{"compound": "C segregated to the Σ17 (530)[001] symmetrical tilt grain boundary in body-centered cubic W", "system": "solute in interstitial positions, 1.14 per nm² of boundary area", "method": "DFT-r2SCAN", "shortest C-W contact [angstrom]": 2.16, "net atomic charge of the C solute from Bader analysis [e]": -1.55, "expansion normal to the boundary relative to the clean boundary [angstrom]": 0.01}